DFT results

Within PBE+D3(BJ), Hf4S4TeSe3 (Cm, #8) is found to have a mixing energy relative to HfSSe and HfSTe in the P21/m structure of 4.629 meV/atom.